- LiC2O2 in C2/m, monoclinic, +1% equibiaxial strain in (010): r²SCAN calculated band gap 2.60 eV
- Mg3Se2Te in Imm2, orthorhombic: HSE06 formation energy -1.28 eV/atom